In3GaSe4 (R3m), under uniaxial strain of -0.8% in the [11-20] direction
functional: LDA
calculated smallest direct gap: 0.269 eV

CS2 (C2/c)
functional: M06-SX
calculated smallest direct gap: 3.959 eV

wurtzite BeO, [0001], [1-100] shear strain component = +5.4%
functional: r2SCANh
calculated smallest direct gap: 9.280 eV
experiment: unstrained BeO (P63mc): band gap = 10.5 eV (300 K, average over anisotropy)

KGeO6I (P312)
functional: HSE06
calculated smallest direct gap: 4.900 eV
shear modulus (Hill average): 32.69 GPa
Young's modulus (Hill average): 83.63 GPa
elastic constant C11: 207.3 GPa
elastic constant C12: 90.25 GPa
elastic constant C13: 17.81 GPa

ReNCl4 (I4), at 4 GPa
functional: HISS
calculated smallest direct gap: 2.314 eV

Al4NP3 (Amm2), biaxial ε_∥ = +1.5%, (001) plane
functional: PBE0
remark: doubtful
calculated smallest direct gap: 0.891 eV

LaGeN2F (Cmcm)
functional: HSE06
calculated smallest direct gap: 2.615 eV

BaWSe4 (I41/amd), biaxial ε_∥ = -1%, (001) plane
functional: HSE06
calculated smallest direct gap: 1.666 eV